| formula | space group | case | functional | remark | result |
|---|---|---|---|---|---|
| InAlSb2 | P-4m2 | +1.6% biaxial strain in the (001) plane, other dimensions held | r²SCAN | without LO-TO splitting | highest-frequency Γ mode without LO–TO splitting 311 1/cm |
| Mg-Pt-Zn compound MgPtZn | Amm2, no. 38 | - | HSE06 | doubtful: it includes the strain energy of another functional's geometry | E_form -0.7 eV per atom |
| ordered CsPbI1.5ClBr0.5 | Amm2, no. 38 | - | PBEsol | - | mean atomic volume 41 Å^3/atom |
| Sb2CrO2Te3 | I4/mmm | on the lattice of Sb2CrO2Se3 | HISS | - | calculated VBM–CBM gap 0.0 eV |
| CrB4 (chromium boride) | Immm, no. 71 | (001)-plane biaxial strain: +1.6% | r²SCAN | without LO-TO splitting | highest-frequency Γ mode without LO–TO splitting 946 1/cm |
| Ta2Pd3Ru3Si4 (tantalum palladium ruthenium silicide) | I4/mmm, no. 139 | - | LDA (VWN) | doubtful: it includes the strain energy of another functional's geometry | mixing enthalpy with respect to P4/mmm TaRu3Si2 and P4/mmm TaPd3Si2 38.29 meV/atom |
| CoSbS4 | C2/m, no. 12 | - | rVV10 | - | calculated minimum direct band gap 0.638 eV |
| BaMgOPo | P63mc, no. 186 | - | r²SCAN | doubtful: two programs disagree under PBEsol | refractive index difference n_e − n_o -0.194 |
| ordered Ba0.5Ca0.5AuAs0.75P0.25 | Cm, no. 8 | pressurized to 3 GPa | PET-MAD-S 1.6 (machine-learned potential) | without LO-TO splitting | highest-frequency Γ mode without LO–TO splitting 262 1/cm |
| Mg2LaAg | F-43m | - | HSE06 | doubtful: it includes the strain energy of another functional's geometry | E_form -0.2 eV per atom |
| Mg6Zn2N (magnesium zinc nitride) | Fm-3m, no. 225 | - | PET-OMat-S (machine-learned potential) | - | mean atomic volume 18 Å^3/atom |
| Nb2VSi2 (niobium vanadium silicide) | P4/mbm, no. 127 | - | MS-PBEl | - | DOS near E_F (about ±0.2 eV) 0.666 states/eV per atom |
| Au-Zn compound Au3Zn2 | I4/mmm, no. 139 | - | LDA | - | DOS near E_F (about ±0.2 eV) 0.256 states/eV per atom |
| Mg-Rh-Ag compound Mg4RhAg | P4/mmm, no. 123 | - | AM05 | - | E_form -0.3 eV per atom |
| Mg-Sc-In compound MgSc2In | Pmmm, no. 47 | - | HSE12s | - | Debye temperature (elastic) 380.8 K |
| K2GaH5 (potassium gallium hydride) | P4/mmm, no. 123 | - | N12 | - | E_form 0.0 eV per atom |